| Crystal | Space group | Functional | Remark | Formation energy referenced to the R3̄m phases of Ba₃Mn₂O₈ and Sr₃Mn₂O₈ [meV per atom] |
|---|---|---|---|---|
| Mn₂SrBa₂O₈ | R3̄m, no. 166 | PBEsol | doubtful: the cell and its end members may not have kept one structure | 12.46 |